Computed values

CdSe (F-43m), in tension along [100], other stresses relaxed
functional: HSE06 on r²SCAN geometries
remark: past the first instability in r2SCAN; on a coarse k-mesh that may miss the band edges
band-gap energy at the highest point of the r2SCAN stress–strain curve: 0.00 eV

SiO2 (P3_121), mode I cleavage on (10-10), α-quartz structure, cut between atomic planes 0.61 Å apart, with Si outermost on one side and O on the other
functional: r2SCAN
remark: on a k-mesh that may miss the band edges
theoretical bandgap at a rigid opening displacement of 0.15 Å: 6.25 eV
theoretical bandgap at a rigid opening displacement of 0.3 Å: 5.58 eV
theoretical bandgap at a rigid opening displacement of 0.45 Å: 4.72 eV
theoretical bandgap at a rigid opening displacement of 0.6 Å: 3.72 eV
theoretical bandgap at a rigid opening displacement of 0.72 Å: 2.86 eV
theoretical bandgap at a rigid opening displacement of 0.8 Å: 2.31 eV

AlN (aluminum nitride) (P6_3mc), ordered alloy with antimony at a site fraction x = 1/8 on the nitrogen sublattice, wurtzite structure, neutral Al8N7Sb cell of symmetry P3m1, in shear on (10-10) along [-12-10], other stresses relaxed
functional: r2SCAN
remark: on a coarse k-mesh that may miss the band edges
energy gap Eg at the strain where the r2SCAN stress is largest (top of the filled states to bottom of the empty states, vanishing if the solute adds free electrons or holes): 1.63 eV

BAs (F-43m), under a constant hydrostatic tension of 2 GPa, in shear on (111) along [11-2], other stresses relaxed, stress and strain counted from the hydrostatic state
functional: HSE06 on r²SCAN geometries
remark: on a coarse k-mesh that may miss the band edges
band-gap energy at the highest point of the r2SCAN stress–strain curve: 0.00 eV

InAs (indium arsenide) (F-43m), in uniaxial strain normal to (111), lateral lattice held
functional: HSE06 on r²SCAN geometries
remark: on a coarse k-mesh that may miss the band edges
band-gap energy at the highest point of the r2SCAN stress–strain curve: 0.00 eV